Calculated properties

At the PBE0-D3(BJ)/SMD//B3LYP-D4 level, the aqueous etch step in which HF and H₃O⁺ together break the Si-O bond of the Ti-silicate cluster SiF₃-OTi(OH)₃ (reactants plus 3 explicit H2O, preformed etchant complex conc. 1 M, associative mechanism) (remark: this method missed its lab check; includes the metal's uptake of water; the metal may hold too few waters; forms with a further bridge, which can be much lower, were left out) shows a Gibbs energy change ΔG for forming the prereaction complex from the separated reactants at 25 °C of 8.9 kJ/mol, a free energy of TS1 with respect to the isolated reactants at 25 °C (Si–F formation with 2 H transfers) of 18.2 kJ/mol, a G_rel of the 1st intermediate (adduct, T = 25 °C, referenced to separated reactants) of -15.0 kJ/mol, a free energy of the second transition state (formation of the Si–O bond) relative to the isolated reactants at 25 °C of 9.1 kJ/mol, a G_rel of intermediate 2 (adduct, 25 °C, reference: reactants at infinite separation) of -8.7 kJ/mol and a ΔG‡ for Si-O cleavage with H transfer via TS3 measured from the separated reactants at 25 °C of 26.7 kJ/mol.
According to r²SCAN-D4/SMD//B3LYP-D4, the aqueous cleavage of the Ge-Ge bond of GeH3-GeH3 (a cluster model of germanium) by F⁻ with NH4⁺ (3 further explicit waters, etchant at 1 mol/L, its parts already together, direct path with no adduct) (remark: this method missed its lab check) has a Gibbs energy change ΔG for forming the prereaction complex from the separated reactants at 25 °C of 29.9 kJ/mol, a Gibbs energy of the first intermediate relative to the separated reactants, with the bond broken and a new group on the center, 25 °C of 135.0 kJ/mol, a Gibbs free energy of the second intermediate (bond cleaved, new group on the central atom) relative to the separated reactants at 25 °C of 138.4 kJ/mol, a ΔG(TS3, H transfer) vs. separated reactants at 25 °C of 139.0 kJ/mol and a product-complex free energy at 25 °C, referenced to the free reactants of 63.9 kJ/mol.
At the ωB97M-V/SMD//B3LYP-D4 level, the aqueous cleavage of the Si-O bond of Si(NH2)2(OH)-OSiH3 (a cluster model of silicon oxynitride) by H2F3⁻ (3 further explicit waters, etchant at 1 mol/L, associative path) (remark: this method missed its lab check) shows a Gibbs energy change ΔG for forming the prereaction complex from the separated reactants at 25 °C of 4.0 kJ/mol, a G_rel of the 1st TS (forming Si–F bond, 25 °C, zero at separated reactants) of 28.3 kJ/mol, a G_rel of the 1st intermediate (adduct, T = 25 °C, referenced to separated reactants) of -42.2 kJ/mol, a G_rel of the 2nd TS (H transfer, 25 °C, reference: reactants at infinite separation) of -7.9 kJ/mol, a G_rel of intermediate 2 (adduct, 25 °C, reference: reactants at infinite separation) of -35.6 kJ/mol and a free energy of the Si–F bond-forming transition state TS3 relative to the isolated reactants at 25 °C of -17.2 kJ/mol.
At the LC-ωPBE-D3(BJ)/SMD//B3LYP-D4 level, acid hydrolysis of the Si–O bond in the SiO₂ cluster model SiF₃-OSi(OH)₃ by aqueous H₃O⁺ (1 extra explicit H2O, 1 M etchant, associative mechanism) (remark: this method missed its lab check; with so few waters the separated reactants lie too high, so the etchant seems too reactive) shows a Gibbs energy change ΔG for forming the prereaction complex from the separated reactants at 25 °C of 31.2 kJ/mol, a G_rel of the 1st TS (forming Si–O bond, 25 °C, zero at separated reactants) of 62.4 kJ/mol, a G_rel of the 1st intermediate (adduct, T = 25 °C, referenced to separated reactants) of 58.6 kJ/mol, a free energy at 25 °C of the second activated complex (2 hydrogen transfers) relative to the sum of the individual reactant free energies of 103.6 kJ/mol, a G_rel of intermediate 2 (adduct, 25 °C, reference: reactants at infinite separation) of 78.1 kJ/mol and a Gibbs free energy change from the isolated reactants to transition state 3 (silicon–oxygen bond scission) at 25 °C of 79.5 kJ/mol.